First-principles data

Q: What does hybrid DFT (HSE06) give for GaTi2VO8 (Pc)?
A: The calculated direct band gap is 3.04 eV and the calculated E_g^SOC is 3.01 eV.

Task: estimate the HSEsol result for BeAlGeN₃ (P2₁).
Answer: calculated direct band gap 5.31 eV, calculated E_g^SOC 5.30 eV, mass per unit volume 4.42 g/cm³ and formation energy with respect to competing phases 18 meV per atom

Task: estimate the hybrid DFT (HSE06) result for Cu₃Be₂B₃Te₈ (P-4).
Answer: calculated direct band gap 1.77 eV

Q: What does hybrid DFT (HSE06) give for CdS₂ (Pnnm)?
A: The calculated direct band gap is 2.07 eV and the calculated E_g^SOC is 1.69 eV.

Task: estimate the r2SCAN+U result for murdochite-type Ni₆MnO₈.
Answer: calculated direct band gap 2.73 eV

Task: estimate the hybrid DFT (HSE06) result for NaCdInI₂Br₂ (Pnma).
Answer: calculated direct band gap 2.98 eV and calculated E_g^SOC 2.72 eV

Q: What does hybrid DFT (HSE06) give for TiNb₂WO₁₀ (P2₁/m)?
A: The calculated direct band gap is 4.10 eV.

Q: What does hybrid DFT (HSE06) give for Mg3HfO2(BO3)2 (P21/c)?
A: The calculated direct band gap is 6.52 eV.

Task: estimate the r2SCANh result for Be₇H₄Te₅ (P1).
Answer: calculated direct band gap 3.81 eV, mass per unit volume 4.27 g/cm³ and formation energy with respect to competing phases 11 meV per atom

Q: What does hybrid DFT (HSE06) give for Ba₂Y(CO₃)₂F₃ (Pbcn)?
A: The calculated direct band gap is 7.37 eV.

Task: estimate the hybrid DFT (HSE06) result for Ag₂SnSeS₂ (Cmc2₁).
Answer: calculated direct band gap 1.04 eV

Q: What does hybrid DFT (HSE06) give for RbTaTeO₆ (P-31c)?
A: The calculated direct band gap is 4.17 eV, the mass per unit volume is 5.29 g/cm³ and the formation energy with respect to competing phases is 70 meV per atom.

Q: What does hybrid DFT (HSE06) give for Li₂SrO₂ (P-3m1)?
A: The calculated direct band gap is 5.97 eV, the calculated E_g^SOC is 5.79 eV, the mass per unit volume is 3.72 g/cm³ and the formation energy with respect to competing phases is 71 meV per atom.

Q: What does hybrid DFT (HSE06) give for Cs₂NaTaSe₄ (Fddd)?
A: The calculated direct band gap is 3.15 eV.

Task: estimate the PBE0 result for ZnSCl2 (C2).
Answer: calculated direct band gap 4.87 eV, mass per unit volume 1.98 g/cm³ and formation energy with respect to competing phases 5 meV per atom

Q: What does hybrid DFT (HSE06) give for LaYTeO₆ (P2₁2₁2₁)?
A: The calculated direct band gap is 5.00 eV.

Task: estimate the hybrid DFT (HSE06) result for tritin tetroxide (Sn₃O₄) (Pca2₁).
Answer: calculated direct band gap 1.79 eV and calculated E_g^SOC 1.60 eV
Experimentally, Sn3O4 (phase not stated) has an optical gap of 2.73 eV (microwave-hydrothermal flower-like microspheres).

Task: estimate the r2SCAN+rVV10 result for ordered WTe₀.₅S₁.₅ (P6₃/mmc).
Answer: calculated direct band gap 1.44 eV

Q: What does DFT (r2SCAN) give for Sr₂ScGaSe₅ (Cmc2₁)?
A: The calculated direct band gap is 1.77 eV and the calculated E_g^SOC is 1.66 eV.

Q: What does hybrid DFT (HSE06) give for LiAlTa₂Nb₂O₁₂ (Cmm2)?
A: The calculated direct band gap is 3.89 eV.

Q: What does hybrid DFT (HSE06) give for NaSnP (P3m1)?
A: The calculated direct band gap is 1.93 eV.

Task: estimate the hybrid DFT (HSE06) result for La₃CuSiTe₇ (P6₃).
Answer: calculated direct band gap 1.74 eV and calculated E_g^SOC 1.37 eV

Task: estimate the DFT (PBEsol) result for MgNb₂O₄ (Pbcn).
Answer: calculated direct band gap 1.62 eV and calculated E_g^SOC 1.42 eV

Task: estimate the r2SCAN+rVV10 result for PbThCl₆ (P-1) (no spin).
Answer: calculated direct band gap 4.29 eV